DFT results

According to PBEsol, silicon-vacancy-assisted migration of silicon-site germanium in fluorite-type CoSi2 (space group Fm-3m) (path: the lowest for long-range travel) (remark: a rival form or path lies close; not checked against measurements) has a lowest principal value of the migration dipole tensor, P_saddle − ⟨P_ground⟩ with the ground state averaged over its orientations (positive when it dilates the lattice) of -4.1 eV, a middle eigenvalue of ΔP = P_saddle − ⟨P_ground state⟩, with ⟨ ⟩ the average over orientations (positive for lattice expansion) of -1.3 eV and a max. principal value of the migration dipole tensor, transition state minus orientational average of the ground state (> 0 for expansion) of 13.5 eV.
At the DLPNO-CCSD(T)/CBS//B3LYP-D4 plus ωB97M-V/SMD solvation level, the aqueous-phase oxidation of SiH3-GeH3 (a model cluster for SiGe) with H2O2 at the Si-Ge bond (extra explicit H2O: 3, etchant: 1 mol/L, reaction type: multistep oxidation) (remark: this method missed its lab check; in ωB97M-V/SMD it lies below a neighboring minimum, so is no barrier from that side) shows a Gibbs energy change at 25 °C on going from the separated reactants to transition state 1 (Si-O formation accompanied by 2 H transfers) of 115.7 kJ/mol.
At the RPBE//r2SCAN+rVV10 level, the reaction SiH4(g) + Cl* → H* + SiH3Cl(g) (exchange with a surface group; the two bonds swap partners) at a surface Si atom that is rebonded to a step on Cl/Si(001)-(2×1) with rebonded SB-type steps (A = 4.73 nm² per surface cell) (remark: not checked against measurements) shows a pre-reaction adsorption energy, negative when bound of 0.24 eV, an overall reaction energy, from separated reactants to separated products of -0.14 eV, a product-complex energy relative to the separated reactants (products adsorbed, not yet desorbed) of 0.69 eV and a desorption energy E_des (gaseous product) of -0.84 eV.
According to harmonic transition-state theory on r2SCAN+rVV10//rev-vdW-DF2, the reaction dmpd* + O* → CH3C(CH)CHC(CH2)CH3* + OH* on Ru(10-15) (dmpd: 2,4-dimethylpentadienyl) (remark: the same calculation in rev-vdW-DF2 missed its lab check on barriers) has a log10 of the forward rate constant in s⁻¹ at 200 °C, per site at unit coverages of -6.8, a log10 of the forward rate constant in s⁻¹ at 300 °C, per site at unit coverages of -3.3, a log10 of the forward rate constant in s⁻¹ at 400 °C, per site at unit coverages of -0.7 and a log10(k_rev/s⁻¹) at 300 °C, per site at unit coverages of 1.9.
According to rev-vdW-DF2 on r2SCAN+rVV10 geometries, CH4/porous graphene (one molecule, free-standing sheet, fused two-ring C10 unit removed, 8 rim atoms with one H each) (remark: r2SCAN+rVV10 missed its lab check on the few such cases measured; partly strain, at r2SCAN+rVV10's lattice constant) has a transition-state energy E_TS for crossing the membrane, relative to the free gas of 0.36 eV and an E_a for membrane permeation (from the physisorbed state) of 0.49 eV.
According to ωB97M-V//ωB97X-D3(BJ), the gas-phase fragmentation of CuBr2⁺ to Br⁺ and neutral CuBr (remark: not checked against measurements; the double hybrid and the other functionals disagree; a ground state's spin is unsure) has a D(0 K) of 3.69 eV.
According to ωB97M-V/SMD//B3LYP-D4, the third intermediate in the aqueous cleavage of the Si-O bond of SiF3-OSiH3 (a cluster model of SiO2) by HF with H3PO4 (3 further explicit waters, etchant at 1 mol/L, its parts already together, associative path; at this point: adduct) has a Wiberg bond index of the Si–O bond to the leaving group of 0.40, a net atomic charge of the silicon centre from intrinsic atomic orbitals of 2.00 e and an IAO charge on the leaving O of -0.83 e.
According to rev-vdW-DF2, F-covered TiN(100) surface with N/Ti termination (atomic F adlayer) (in-plane cell area 1.07 nm²) (remark: the surface itself rearranges; may be far too high, as forms that rebuild the surface were set aside) has a Φ(θ = 17.7 nm⁻²) of 7.28 eV and a mean Bader charge per adsorbate at 17.7 per nm² of -0.60 e.